Simulation summary

- In2AlP2As (P3m1): GGA-PBE orientationally averaged effective hole mass (harmonic average) 0.129 m_e, modulus of rigidity (Hill average) 33.24 GPa, Hill-averaged Young's modulus 84.56 GPa, elastic constant C11 111.2 GPa, elastic constant C12 39.08 GPa
- AlBN2 (P3m1): WC orientationally averaged effective hole mass (harmonic average) 0.832 m_e
- Ge3N4 (P31c), +3.6% uniaxial strain along [0001]: PBE+D3(BJ) orientationally averaged effective hole mass (harmonic average) 1.553 m_e
- 2H-AgGaO2 (P63/mmc), -3.6% (0001) biaxial strain, out-of-plane dimension fixed: GGA-PBE orientationally averaged effective hole mass (harmonic average) 1.244 m_e, energy relative to the unstrained structure 34.17 meV atom⁻¹, average in-plane stress (tensile positive) -12.93 GPa
- CdCl2 (R-3m): PBE+D3(BJ) (remark: doubtful) orientationally averaged effective hole mass (harmonic average) 1.316 m_e
- In3AlN4 (Pm), +1% uniaxial strain along [100]: GGA-PBEsol orientationally averaged effective hole mass (harmonic average) 0.145 m_e, energy relative to the unstrained structure 0.908 meV atom⁻¹, uniaxial stress (+ tensile, − compressive) 2.181 GPa
- ordered ZnS0.5Se0.5 (P3m1), (11-20) plane strained biaxially by +2%: r²SCAN orientationally averaged effective hole mass (harmonic average) 0.400 m_e, energy relative to the unstrained structure 6.548 meV atom⁻¹, average in-plane stress (tensile positive) 2.566 GPa
- Ge3Si3N8 (C2), +0.8% biaxial strain in the (001) plane: GGA-PBEsol (remark: doubtful) orientationally averaged effective hole mass (harmonic average) 1.498 m_e
- LaScO3 (P3m1): GGA-PBE orientationally averaged effective hole mass (harmonic average) 1.918 m_e
- Hf8O13 (R-3), (10-10) plane strained biaxially by -0.8%: GGA-PBEsol (remark: doubtful) orientationally averaged effective hole mass (harmonic average) 0.651 m_e
- ordered In0.5Sc0.5N (P3m1), -2% [1-100] uniaxial strain: GGA-PBEsol (remark: doubtful) orientationally averaged effective hole mass (harmonic average) 0.504 m_e
- ordered Hf0.5Zr0.5O2 (P-4m2), lattice fixed to that of HfTiO4: PBEsol+U orientationally averaged effective hole mass (harmonic average) 0.977 m_e
- MnI2, ultrathin sheet, uniaxially strained by -1% along a shortest lattice vector: GGA-PBE orientationally averaged effective hole mass (harmonic average) 0.556 m_e, maximum spin magnetic moment on a single atom 4.200 μB
- ordered Sc0.75Ga0.25N (R-3m), +1.5% [11-20] uniaxial strain: GGA-PBEsol (remark: doubtful: the gap is so narrow that the bands may be inverted) orientationally averaged effective hole mass (harmonic average) 0.612 m_e
- CdF2 (P42/mnm): PW91 (remark: doubtful) orientationally averaged effective hole mass (harmonic average) 2.774 m_e
- ordered Hf0.4Zr0.6O2 (R-3m), (0001) plane strained biaxially by +1%: RPBE orientationally averaged effective hole mass (harmonic average) 0.718 m_e
- ScNbO4 (P-4m2): r²SCAN orientationally averaged effective hole mass (harmonic average) 1.322 m_e
- InGa2P3 (Cm), +2.25% [100] uniaxial strain: r²SCAN orientationally averaged effective hole mass (harmonic average) 0.278 m_e
- Mg2AsCl (P3m1): r2SCAN+D3(BJ) (remark: doubtful) orientationally averaged effective hole mass (harmonic average) 0.353 m_e
- Ba2BeO3 (Cmce): GGA-PBEsol (remark: doubtful) orientationally averaged effective hole mass (harmonic average) 1.465 m_e
- Ga3Al2P3As2 (R3m), applied [0001]–[1-100] shear of +4.5%: GGA-PBEsol orientationally averaged effective hole mass (harmonic average) 0.225 m_e, energy relative to the unstrained structure 5.287 meV atom⁻¹, shear stress τ 1.750 GPa
- PbTiO3 (Pm-3m), lattice fixed to that of PbZrO3: DFT-LDA (remark: doubtful) orientationally averaged effective hole mass (harmonic average) 1.758 m_e
- Al2SeS (R3m), at 4.5 GPa: PBE+D3(BJ) orientationally averaged effective hole mass (harmonic average) 0.408 m_e
- ScGe2TaO6 (Fm-3m), at 4.5 GPa: TPSS (remark: doubtful) orientationally averaged effective hole mass (harmonic average) 1.548 m_e